the gas-phase oxidative addition IrCl(CO)2 + SiH2Cl2 → Ir(SiH2Cl)Cl2(CO)2 | ωB97X-D3(BJ) | r_Si–Cl (broken bond, product geometry) 3.44 angstrom | BO_Mayer(Si–Cl) of the broken bond in the product 0.07 | r(Ir–Si) for the bond formed in the product 2.33 angstrom | Mayer bond index for the Ir-Si bond formed in the product 0.88 | r(Ir–Cl) for the bond formed in the product 2.30 angstrom | Mayer bond index for the Ir-Cl bond formed in the product 0.81